DFT results

formula & space group & system & theory & remark & defect formation energy [eV] \\
\hline
LaCrP$_2$O$_8$ & P-3, trigonal & neutral Va$_\text{O}$ (3-fold site), 36-atom supercell, referenced to the pure elements & r2SCAN+rVV10 & - & 4.69 \\
TaNbW$_2$Se$_8$ & P3m1, trigonal & neutral Va$_\text{Se}$ (site 2 of 8), 36-atom supercell, referenced to the pure elements & OFR2 & doubtful: it includes the strain energy of another functional's geometry & 3.54 \\
Y$_5$ScCu$_4$ & P4/mmm, tetragonal & neutral Sc$_\text{Cu}$ (site 1 of 2), 40-atom supercell, referenced to the pure elements & r2SCAN+SOC & doubtful: it includes the strain energy of another functional's geometry & 1.63 \\
MoIrSi & Pnma, orthorhombic & neutral Va$_\text{Si}$, 24-atom supercell, referenced to the pure elements & MACE-MPA-0 (machine-learned potential) & - & 2.90 \\
TeO$_3$ & P6$_3$22, hexagonal & neutral Va$_\text{O}$, oxygen-rich, 48 atoms/cell & HSE06 hybrid DFT & doubtful: it includes the strain energy of another functional's geometry & 1.92 \\
Rb$_2$CaZn$_2$S$_4$ & C2/m, monoclinic & neutral Rb$_\text{i}$, 36-atom supercell, referenced to the pure elements & r2SCAN+D3(BJ) & doubtful & 2.41 \\
TiCrC$_2$ & P6$_3$/mmc, hexagonal & neutral Va$_\text{Cr}$, 32-atom supercell, referenced to the pure elements & DFT (PBEsol) & - & 4.96 \\
Cd$_5$Hg$_3$S$_4$Se$_4$ & R3m, rhombohedral & neutral Se$_\text{i}$, 48-atom supercell, referenced to the pure elements & MACE-MPA-0+D3(BJ) (machine-learned potential) & - & 1.04 \\
Ag$_5$Pb$_2$O$_6$ & P-31m, trigonal & neutral C$_\text{i}$, 26-atom supercell, referenced to the pure elements & HSE06 hybrid DFT & doubtful: it includes the strain energy of another functional's geometry & 0.46 \\
ordered Ge$_{0.5}$Si$_{6.5}$C & Cm, monoclinic & neutral Va$_\text{Si}$ (site 8 of 10), 32-atom supercell, referenced to the pure elements & HSE06 hybrid DFT & doubtful: it includes the strain energy of another functional's geometry & 2.07 \\
TiTaFeCo & F-43m, cubic & neutral Ta$_\text{Fe}$, 32-atom supercell, referenced to the pure elements & DFT (PBEsol) & - & 1.21 \\
ordered Hf$_{0.5}$Ti$_{0.5}$N & R3m, rhombohedral & neutral B$_\text{i}$, 28-atom supercell, referenced to the pure elements & r2SCAN meta-GGA & - & 1.68 \\